{"compound": "o-HfO₂", "space_group": "#29", "system": "F dopant on an O site paired with a Sc dopant on a Hf site, charge -1, spin 1/2, on the O site with 3 Hf at a mean 2.10 Å, about C1 symmetry, nucleus: Sc with 6 O at 2.11 to 2.36 Å and 1 F at 2.14 Å, part of the defect, 3.89 Å from the atom with the most spin", "method": "DD-PBE0 on HSE06 geometries", "remark": "this charge is never the stable one; the electron may be partly the host's own", "spin density integrated over the atom's Voronoi cell [electrons]": 0.007}
{"compound": "4H-SiC", "space_group": "P63mc", "system": "Be on Si's site next to Be on Si's site, 4H polytype, charge -1, spin 1/2, on the hexagonal site of Si and the hexagonal site of Si, about C1 symmetry, nucleus: C with 3 Si at 1.86 to 1.87 Å, with the most spin", "method": "r2SCAN on HSE06 geometries", "spin density integrated over the atom's Voronoi cell [electrons]": 0.478}